## Ni4CuSe8 (space group F-43m)
SevenNet-0 (machine-learned potential) results
bulk modulus: 56 GPa

## NaLa2TlSe4 (space group P2/m)
PET-OMat-S (machine-learned potential) results
bulk modulus: 33 GPa